Simulation summary

Formula, System, Functional, Remark, ¹⁷O NMR quadrupolar coupling parameter C_Q [MHz], Quadrupolar asymmetry parameter η_Q
non-crystalline InGaZnO4 formed by cooling at 270 kelvin per picosecond, "O atom (neighbours Ga at 1.82 Å (which has 4 O), Zn at 1.95 Å (4 O), In at 2.09 Å (3 O); 2.6 Å from the defect) at an O vacancy (charge 0; the missing O was bonded to 1 In and 3 Zn; nearest metals In at 1.4 Å, Zn at 1.7 Å, Zn at 2.1 Å, Zn at 2.4 Å and Ga at 3.7 Å)", HSE06 on r2SCAN geometries, "such values missed their lab check; a learned potential made the glass; the sign means little, as η is near 1", -5.67, 0.90